Simulation summary

Crystal	Theory	Remark	Calculated Eg (without band tails) [eV]
amorphous Ge38Te34.1Se27.9	DFT-HSE06	a learned potential made the glass	1.43
Ge₀.₃₂Te₀.₂₅₈Se₀.₄₂₂ glass	r2SCAN+D3	a learned potential made the glass	1.22
amorphous As27Se73	DFT-HSE06	a learned potential made the glass	2.19
Ge₀.₂₄As₀.₁₂Se₀.₆₄ glass	DFT-HSE06	a learned potential made the glass	2.27
amorphous Ge28As18Te54	DFT-HSE06	a learned potential made the glass	1.32
amorphous Ge26Te59.9Se14.1	DFT-HSE06	a learned potential made the glass	1.36
As₀.₂₃Te₀.₄Se₀.₃₇ glass	r2SCAN+D3	a learned potential made the glass	1.20
Ge₀.₀₆Sb₀.₂₄Te₀.₇ glass	r2SCAN+D3	a learned potential made the glass	0.96
Ga₀.₀₉As₀.₄₆S₀.₄₅ glass	DFT-HSE06	a learned potential made the glass	2.13
Si₀.₁₈Te₀.₈₂ glass	DFT-HSE06	a learned potential made the glass	1.46
Ge₀.₃₇As₀.₂Se₀.₄₃ glass	DFT-HSE06	a learned potential made the glass	1.76
Si₀.₀₈As₀.₁₆Te₀.₅₉₃Se₀.₁₆₇ glass	DFT-HSE06	a learned potential made the glass	1.45